With rVV10, we obtain for C₁₄H₈Hg₂I₄S₆ (space group P1̄) (+2.25% biaxial strain parallel to (001)) (remark: doubtful) an orientationally averaged effective hole mass (harmonic average) of 1.671 m_e.
With r²SCAN, we obtain for Pb₃MgTeS₂Se (space group P1) an orientationally averaged effective hole mass (harmonic average) of 0.300 m_e.
Calculations on Bi₂Mg₃S₂Cl₈ (space group C2/m) with rev-vdW-DF2 (remark: doubtful) yield an orientationally averaged effective hole mass (harmonic average) of 2.206 m_e.
Calculations on Pb₂AlNbO₆ (lead aluminum niobium oxide) (space group Fm3̄m) (uniaxially strained by +2.4% along [110]) with optB88-vdW yield an orientationally averaged effective hole mass (harmonic average) of 0.420 m_e.
With SCAN+rVV10, we obtain for In₄BP₅ (space group I4̄m2) an orientationally averaged effective hole mass (harmonic average) of 0.178 m_e.
Calculations on C4H10NO5Re (space group Pca21) (at 2 GPa) with r2SCAN+D3(BJ) (remark: doubtful) yield an orientationally averaged effective hole mass (harmonic average) of 5.421 m_e.
Calculations on C13H11Br2N2Sb (space group Cm) (+1.6% biaxial strain in the (001) plane) with GGA-PBEsol (remark: doubtful) yield an orientationally averaged effective hole mass (harmonic average) of 8.761 m_e.
With mBJ, we obtain for SnSi₂O₆ (space group C222) (-1.2% biaxial strain parallel to (001)) an orientationally averaged effective hole mass (harmonic average) of 2.442 m_e.
With r²SCAN, we obtain for Mg₄Na₂KCsP₄ (space group I4mm) (remark: doubtful) an orientationally averaged effective hole mass (harmonic average) of 0.774 m_e.
With r²SCAN, we obtain for BiGa₂AlN₄ (bismuth gallium aluminum nitride) (space group Aem2) an orientationally averaged effective hole mass (harmonic average) of 1.317 m_e and an energy relative to the I4̄ ordering of 2.314 meV/atom.
With rVV10, we obtain for C4H10Cl2N10Zn (space group C2/c) (remark: doubtful) an orientationally averaged effective hole mass (harmonic average) of 6.747 m_e.
Calculations on C₆FI₂N₃O₆ (space group C2) (at 2 GPa) with r2SCAN+D3(BJ) (remark: doubtful: two programs disagree under rVV10) yield an orientationally averaged effective hole mass (harmonic average) of 4.188 m_e.